DFT results

[PBEsol] HfZr₃CN₃ (P3m1): formation enthalpy = -1.60 eV per atom
[r2SCAN] TaMn₂S₆ (C2/m) (remark: doubtful: it includes the strain energy of another functional's geometry): formation enthalpy = -0.92 eV per atom
[r2SCAN] ordered AlAs₀.₄Sb₀.₆ (Imm2) (remark: without LO-TO splitting): maximum zone-center phonon frequency (no LO-TO splitting) = 349 cm-1
[r2SCAN] Rb₂Li₂ZnCdSe₄ (C222), at the lattice parameters of Rb₂Li₂MgZnSe₄: static dielectric constant κ = 9.5